r²SCAN run on ordered Cd0.5Zn0.5GeP2 (I-4, No. 82) finished: modulus of elasticity in shear = 46 GPa, elastic modulus = 115 GPa
r²SCAN run on C2NbW2 (R-3m, No. 166) finished: modulus of elasticity in shear = 156 GPa, elastic modulus = 404 GPa
r²SCAN run on Al9CaMn3 (C2/m, No. 12) finished: modulus of elasticity in shear = 66 GPa, elastic modulus = 156 GPa
GGA-PBEsol run on Ca3Ge4Re4 (I-43m, No. 217) finished: modulus of elasticity in shear = 46 GPa, elastic modulus = 121 GPa
r²SCAN run on CoGeZr (Pnma, No. 62) finished: modulus of elasticity in shear = 84 GPa, elastic modulus = 211 GPa
r2SCAN+rVV10 run on Al2Se (P-3m1, No. 164) finished: modulus of elasticity in shear = 37 GPa, elastic modulus = 94 GPa
r2SCAN+rVV10 run on AgCdGaTe3 (Cm) finished: modulus of elasticity in shear = 15 GPa, elastic modulus = 40 GPa
r2SCAN+rVV10 run on Bi2SSe2 (Pnma, No. 62) finished: modulus of elasticity in shear = 15 GPa, elastic modulus = 40 GPa
r2SCAN+rVV10 run on F5RbS (Pnma, No. 62) finished: modulus of elasticity in shear = 8 GPa, elastic modulus = 21 GPa
r²SCAN run on HfNi6Ta (P-6m2, No. 187) finished: modulus of elasticity in shear = 94 GPa, elastic modulus = 246 GPa
r2SCAN+rVV10 run on InSbTe3 (P2/m) finished: modulus of elasticity in shear = 15 GPa, elastic modulus = 39 GPa
r²SCAN run on InLaNi5 (P6_3/mmc, No. 194) finished: modulus of elasticity in shear = 49 GPa, elastic modulus = 131 GPa
r²SCAN run on GdGa (Cmcm) finished: modulus of elasticity in shear = 41 GPa, elastic modulus = 101 GPa
r²SCAN run on HfSbTi (Pnma, No. 62) finished: modulus of elasticity in shear = 60 GPa, elastic modulus = 155 GPa
r²SCAN run on BaYCuSe3 (Cmcm) finished: modulus of elasticity in shear = 26 GPa, elastic modulus = 66 GPa
r²SCAN run on B2MoTi (Amm2, No. 38) finished: modulus of elasticity in shear = 226 GPa, elastic modulus = 532 GPa
r²SCAN run on CoSc2 (I4/mcm, No. 140) finished: modulus of elasticity in shear = 12 GPa, elastic modulus = 35 GPa
r²SCAN run on CNb2Sn MAX phase finished: modulus of elasticity in shear = 85 GPa, elastic modulus = 220 GPa [measured: Young's modulus 216 GPa (211 MAX phase)]
r²SCAN run on CrLa3S7Zn (P6_3, No. 173) finished: modulus of elasticity in shear = 30 GPa, elastic modulus = 77 GPa
r2SCAN+rVV10 run on Al2Mg2Te5 (P-3m1, No. 164) finished: modulus of elasticity in shear = 18 GPa, elastic modulus = 45 GPa
r²SCAN run on Pd4Ti3Zn4 (C2/m, No. 12) finished: modulus of elasticity in shear = 42 GPa, elastic modulus = 115 GPa
r2SCAN+U run on CuGd3O6 (P-1, No. 2) finished: modulus of elasticity in shear = 59 GPa, elastic modulus = 155 GPa
r²SCAN run on FeSi-type RuSi (P2_13, No. 198) finished: modulus of elasticity in shear = 114 GPa, elastic modulus = 291 GPa
r²SCAN run on CoGa3Nb2 (P6_3/mmc, No. 194) finished: modulus of elasticity in shear = 105 GPa, elastic modulus = 262 GPa
r²SCAN run on BaDy2O4 (Pnma, No. 62) finished: modulus of elasticity in shear = 65 GPa, elastic modulus = 166 GPa
r²SCAN run on jeppeite (K2O13Ti6) finished: modulus of elasticity in shear = 60 GPa, elastic modulus = 155 GPa [measured: Young's modulus 274.4 GPa (single crystal, whisker, along its axis)]
r2SCAN+rVV10 run on BiCTi3 (Pm-3m, No. 221) finished: modulus of elasticity in shear = 39 GPa, elastic modulus = 107 GPa
r²SCAN run on ZrNb3C4 (R-3m) finished: modulus of elasticity in shear = 206 GPa, elastic modulus = 499 GPa
r²SCAN run on mullite-type Mn2O5Y finished: modulus of elasticity in shear = 92 GPa, elastic modulus = 236 GPa
r2SCAN+rVV10 run on Si7Sr5 (P2_1/m, No. 11) finished: modulus of elasticity in shear = 34 GPa, elastic modulus = 82 GPa
r²SCAN run on AlMn6Si (P4/mmm, No. 123) finished: modulus of elasticity in shear = 88 GPa, elastic modulus = 213 GPa
r²SCAN run on AlPdSc2 (Fm-3m, No. 225) finished: modulus of elasticity in shear = 33 GPa, elastic modulus = 90 GPa